Computed values

Q: What does PBEsol give for rock-salt RbBr [Fm-3m] (-1% biaxial strain in the (001) plane)?
A: The density ρ is 3.482 g/cm^3, the average distance from each atom to its closest neighbor is 3.390 angstrom, the shortest center-to-vertex distance in the Rb coordination polyhedron is 3.390 angstrom, the first-shell Rb bond distance (max.) is 3.432 angstrom and the ε$_{⊥}$ (normal to the (001) plane) is 0.248 %.
In experiments on unstrained RbBr (Fm-3m), the density is 3.35 g/cm³ (single crystal, 300 K).